Q: What does PET-OMat-S (machine-learned potential) give for ZrRuZn (P-62m)?
A: The elastic constant C44 is 54.85 GPa, the Poisson's ratio (Hill average) is 0.361, the longitudinal speed of sound in a polycrystal is 4.942 km/s, the transverse speed of sound in a polycrystal is 2.308 km/s and the elastic Debye temperature is 301.4 K.

Task: estimate the PET-OMAD-S (machine-learned potential) result for Ba2Sr2Cd4Si3Ge (I4mm).
Answer: elastic constant C44 22.16 GPa, Poisson's ratio (Hill average) 0.244, longitudinal speed of sound in a polycrystal 3.678 km/s, transverse speed of sound in a polycrystal 2.140 km/s and elastic Debye temperature 237.7 K